When InGaO3 II (under +1.5% shear between [1-100] and [0001]) is calculated with SevenNet-l3i5 (machine-learned potential), the E(ε) − E(0) is 0.731 meV per atom and the shear stress is 1.302 GPa.
When Pb2STe [#166] (R-3m ordering, 25% unlike pairs) is calculated with HSE06, the calculated E_g is 0.91 eV.